According to r2SCAN+rVV10, (2,4-dimethylpentadienyl)(ethylcyclopentadienyl)ruthenium adsorbed on a full inhibitor layer of aniline (bound by aniline → C6H6N* + ½ H2; 5.4 per nm²) on bare Cu(111) (1.48 nm² cell) has a shortest distance from the molecule's C to an inhibitor's H of 2.55 Å, a height of the precursor's Ru above the undisturbed layer's top heavy atom of 3.8 Å and a net Bader charge of the adsorbed molecule of 0.01 e. At the transition-state theory on optB88-vdW//r2SCAN+rVV10 level, the reaction C8H10N* + H2 → PhNMe2 + H* at a full inhibitor layer of N,N-dimethylaniline (bound by PhNMe2 → C8H10N* + ½ H2; 2.0 per nm²) on bare (110) face of tungsten (A = 1.48 nm², P = 10 Pa) (remark: r2SCAN+rVV10 missed its lab check on layers' densities and losses) shows a Arrhenius activation energy of the reaction from the adsorbed state (250 °C) of 0.56 eV, a log10 of the rate constant of the reaction from the adsorbed state in s⁻¹ (250 °C) of 4.5 and a log10 of the reaction probability per collision (250 °C) of -11.7. At the transition-state theory on r2SCAN+rVV10 level, Mo(CO)6 adsorbed on a full inhibitor layer of benzenethiol (bound by PhSH → C6H5S* + ½ H2; 2.8 per nm²) on clean TiN(100) (simulation cell cross-section 1.78 nm²) (remark: not checked against measurements; its electronic state is in doubt; with estimated vibrations) shows a Arrhenius activation energy of molecular desorption (250 °C) of 0.40 eV, a log10 of the prefactor of molecular desorption in s⁻¹ (250 °C) of 16.4, a log10 of the rate constant of molecular desorption in s⁻¹ (150 °C) of 11.6 and a log10 of the rate constant of molecular desorption in s⁻¹ (250 °C) of 12.5. According to transition-state theory on HSE06-D3(BJ)//r2SCAN+rVV10, tris(methylcyclopentadienyl)yttrium adsorbed on a full inhibitor layer of (dimethylamino)trimethylsilane (bound by SiMe3(NMe2) + H* → SiC3H9* + C2H7N; 2.5 per nm²) on amorphous HfO2 surface bearing 6.7 OH groups per nm² (simulation cell cross-section 1.19 nm²) (remark: not checked against measurements; one patch of a glass that a learned potential made; with estimated vibrations) has a Arrhenius activation energy of molecular desorption (250 °C) of 0.90 eV, a log10 of the rate constant of molecular desorption in s⁻¹ (150 °C) of 7.5, a log10 of the rate constant of molecular desorption in s⁻¹ (250 °C) of 9.6 and a log10 of the rate constant of molecular desorption in s⁻¹ (350 °C) of 10.9. At the transition-state theory on optB88-vdW//r2SCAN+rVV10 level, MoCl5 adsorbed on a full inhibitor layer of (dimethylamino)dimethyl(3,3,3-trifluoropropyl)silane (bound by SiMe2(C2H4CF3)(NMe2) + H* → SiC5H10F3* + C2H7N; 2.1 per nm²) on amorphous SiO2 surface bearing 4.1 OH groups per nm² (A = 1.45 nm², P = 10 Pa) (remark: not checked against measurements; one patch of a glass that a learned potential made; the slab has a lower form; with estimated vibrations) shows a log10 of the equilibrium fractional coverage by the intact molecule, ignoring reactions (400 °C) of -7.5. At the transition-state theory on optB88-vdW//r2SCAN+rVV10 level, the reaction N-H* + Ru(EtCp)(dmpd) → N-Ru(dmpd)* + EtCpH (Ru(EtCp)(dmpd) = (2,4-dimethylpentadienyl)(ethylcyclopentadienyl)ruthenium) at a full inhibitor layer of acetic acid (bound by AcOH + NH2* → C2H3O2* + NH3; 4.3 per nm²), less one molecule per cell, on a-Si3N4 surface bearing 4.3 NH2 groups and 4.3 NH groups per nm² (A = 1.16 nm², P = 10 Pa) (remark: not checked against measurements; a spectator ligand has slipped on or left its metal; its edge-sharing tetrahedra may be unusually reactive; one patch of a glass that a learned potential made; the slab has a lower form; with estimated vibrations) shows a log10 of the reverse rate constant in s⁻¹ (250 °C) of 9.3. At the optB88-vdW//r2SCAN+rVV10 level, tetrakis(dimethylamido)hafnium adsorbed on a full inhibitor layer of (dimethylamino)trimethylsilane (bound by SiMe3(NMe2) → SiC5H14N* + ½ H2; 2.2 per nm²), less one molecule per cell, on bare (10-10) face of ruthenium (simulation cell cross-section 0.92 nm²) (remark: not checked against measurements; crowded by its periodic images; its electronic state is in doubt; r2SCAN+rVV10's magnetism here may be an artefact) shows a molecular adsorption energy (negative if bound) of -1.45 eV. According to transition-state theory on r2SCAN+rVV10, MoCl5 adsorbed on a full inhibitor layer of butanal (bound by butanal → C4H7O* + ½ H2; 5.4 per nm²), less one molecule per cell, on bare (111) face of platinum (simulation cell cross-section 1.67 nm²) (remark: not checked against measurements; it binds more strongly between the inhibitors; rates may be too high at low temperature; the adsorbed precursor is ionized, so this holds only at about one per cell; the reference layer relaxed to a lower form; with estimated vibrations) has a Arrhenius activation energy of molecular desorption (400 °C) of 1.04 eV, a log10 of the prefactor of molecular desorption in s⁻¹ (400 °C) of 16.8, a log10 of the rate constant of molecular desorption in s⁻¹ (250 °C) of 6.8, a log10 of the rate constant of molecular desorption in s⁻¹ (400 °C) of 9.1 and a log10 of the rate constant of molecular desorption in s⁻¹ (550 °C) of 10.5.